Simulation summary

## La3Si2 [P4/mbm]
PET-OMat-S (machine-learned potential) results
formation energy: -0.63 eV per atom

## Mg4GaSn5 [P4/mmm], +2% uniaxial strain along [110]
r²SCAN results
reflectance at 589 nm: 72.01 %
refractive index at 589 nm: 2.442
extinction coefficient at 589 nm: 4.801
refractive index at 193 nm: 0.234
extinction coefficient at 193 nm: 2.055

## trigonal VZrPtS6 [P3m1]
N12 results
density of states within about 0.2 eV of the Fermi level: 0.316 states/eV per atom
spin polarisation near the Fermi level: 75.79 %
largest spin moment on one atom: 1.141 μB

## tetragonal RhCuIn3 [I4mm]
PET-OMat-S (machine-learned potential) results
volume: 19.2 Å³ per atom

## tetragonal ZnAl2Se2S2 [P-4]
PBEsol results
theoretical band gap: 2.54 eV

## monoclinic TeSe3O8 [Pm], +2% uniaxial strain along [010]
rev-vdW-DF2 results
theoretical band gap: 3.14 eV

## monoclinic LaAlHfO5 [C2/c]
r²SCAN results
onset of strong absorption (10 per μm): 5.410 eV
reflectance at 589 nm: 11.23 %
refractive index at 589 nm: 2.008
extinction coefficient at 589 nm: 0.000
refractive index at 193 nm: 2.507
extinction coefficient at 193 nm: 0.681

## hexagonal Ca2Ag [P-62m]
SCAN results
remark: doubtful: it includes the strain energy of another functional's geometry
energy relative to the I4/mcm structure: -15.14 meV/atom

## Pt2PdFe9 [P4/mmm], -1.5% uniaxial strain along [001]
r²SCAN results
magnetic moment: 2.26 μB per atom

## tetragonal BaAuGe3 [I4mm]
r²SCAN results
formation energy: -0.48 eV per atom

## SrLaGaO4 [I4mm], on the lattice of SrLaAlO4
TASK results
electron effective mass: 0.71 electron masses

## Ni3Co4Ga [P4/mmm]
r²SCAN results
volume: 11.1 Å³ per atom

## Mg4La2PtLi [Amm2]
AM05 results
formation energy: -0.31 eV per atom

## orthorhombic AtIBr2 [Cmc2_1]
HSE06+D3(BJ) results
volume: 38.7 Å³ per atom

## orthorhombic ordered Hg0.5Zn0.5Se [Pmc2_1]
PET-OMAD-S (machine-learned potential) results
volume: 25.3 Å³ per atom

## rhombohedral Al4BN4Sb [R3m], at 1 GPa
r²SCAN results
lattice constant a: 2.998 Å
lattice constant c: 47.65 Å
density: 3.982 g/cm³
mean distance to the nearest neighbour: 1.872 Å
mean distance from the Sb site to its first shell of neighbours: 2.712 Å

## hexagonal Hf2Co3Si [P6_3/mmc]
HSE06 results
lowest optical phonon at the zone centre (negative if imaginary): 58.69 cm⁻¹

## tetragonal HfTiNbSn [P4mm]
r²SCAN results
elastic constant C13: 92.56 GPa
elastic constant C33: 192.3 GPa
elastic constant C44: 74.97 GPa
Poisson's ratio (Hill average): 0.313
longitudinal speed of sound in a polycrystal: 4.608 km/s
transverse speed of sound in a polycrystal: 2.403 km/s

## orthorhombic HfO3 [Cmcm], +0.5% biaxial strain in the (010) plane
rev-vdW-DF2 results
median energy of the optical transitions: 9.078 eV
energy relative to the unstrained cell: 0.473 meV/atom
mean in-plane stress, positive in tension: 1.621 GPa

## cubic NbRu2Zn [Fm-3m]
r²SCAN results
formation energy: -0.33 eV per atom

## trigonal Bi3RuTi2O9 [P-3m1]
SevenNet-l3i5 (machine-learned potential) results
volume: 12.5 Å³ per atom

## rhombohedral Mg4Pd3Cd [R-3m], on the lattice of Mg4Pd3Zn
PET-OMat-S (machine-learned potential) results
elastic constant C44: 26.03 GPa
Poisson's ratio (Hill average): 0.365
longitudinal speed of sound in a polycrystal: 4.510 km/s
transverse speed of sound in a polycrystal: 2.081 km/s
elastic Debye temperature: 273.9 K

## β-stannous sulfide, +2% biaxial strain in the (001) plane
GW (G0W0@r²SCAN) results
theoretical band gap: 0.81 eV
lab value: unstrained SnS (Pnma): band gap = 1.09 eV

## monoclinic Mg2V3O8 [C2/m], +1.5% biaxial strain in the (001) plane
PBEsol results
volume: 10.3 Å³ per atom

## tetragonal barium titanium oxide, -2.4% uniaxial strain along [110]
vdW-DF-C09 results
energy relative to the unstrained cell: 7.057 meV/atom
uniaxial stress, positive in tension: -7.325 GPa

## trigonal InAl3SbAs3 [P3m1], -1% biaxial strain in the (0001) plane
PBEsol results
theoretical band gap: 0.43 eV

## MoW3S8 [Imm2], -1% uniaxial strain along [100]
PET-OMat-S+D3(BJ) (machine-learned potential) results
energy relative to the unstrained cell: 1.201 meV/atom
uniaxial stress, positive in tension: -2.218 GPa

## trigonal TaRe2S4Se2 [P3m1]
PET-OMat-S (machine-learned potential) results
remark: doubtful: it includes the strain energy of another functional's geometry
formation energy: -0.43 eV per atom

## trigonal Ta4Nb2C3 [P3m1]
HSE06 results
elastic constant C33: 531.4 GPa
elastic constant C44: 139.6 GPa
Poisson's ratio (Hill average): 0.266
longitudinal speed of sound in a polycrystal: 6.090 km/s
transverse speed of sound in a polycrystal: 3.437 km/s
elastic Debye temperature: 474.7 K

## trigonal Ag2TiN2 [P-3m1]
r²SCAN results
volume: 12.5 Å³ per atom

## rhombohedral MnAl2SnO6 [R3]
HSE06 results
theoretical band gap: 3.06 eV

## monoclinic Pb4Sn2S3Se3 [Cm], -1% biaxial strain in the (100) plane
HSE06 results
theoretical band gap: 0.50 eV